{"formula": "Rb2ZrSnS4", "sg": "No. 15", "xc": "r2SCAN+rVV10", "net magnetic moment [μB/atom]": 0.0}